{"compound": "Ag2MnCr2S6 (110) surface", "space_group": "C2/m", "system": "10.1 Å film", "method": "HSE06 hybrid DFT", "ionization potential [eV]": 5.72}
{"compound": "hcp Au", "system": "Cu on a lattice site, 1 in 36", "method": "r2SCAN meta-GGA", "remark": "doubtful", "N(E) within ~0.4 eV of EF [states/eV per atom]": 0.301}
{"compound": "Sn5GeSe12", "space_group": "C2", "method": "PET-OMat-S+D3(BJ) (machine-learned potential)", "polycrystalline transverse sound velocity [km/s]": 1.340, "Debye temperature ΘD from the average sound velocity [K]": 138.3}
{"compound": "Ti2Mo3Si4 (010) surface", "space_group": "P2_1/c", "system": "13.2 Å film", "method": "HSE12s+SOC", "computed E_gap [eV]": 0.00}